{"formula": "Cd2MnS3", "sg": "Imm2", "case": "+2.25% uniaxial strain along [010]", "xc": "DFT-PBEsol", "calculated band gap [eV]": 0.36}